monoclinic HfO2 (P21/c), C on O's site next to La on Hf's site, charge -2, spin 1/2, on the O site with 4 Hf at a mean 2.20 Å, about C1 symmetry, nucleus: O with 4 Hf at 2.09 to 2.34 Å, 2.65 Å from the atom with the most spin; HSE; principal ¹⁷O hyperfine value (smallest in size): -14.4 MHz; principal ¹⁷O hyperfine value (middle in size): -14.6 MHz; principal ¹⁷O hyperfine value (largest in size): -28.3 MHz; core-polarization part of the isotropic ¹⁷O hyperfine coupling: 3.38 MHz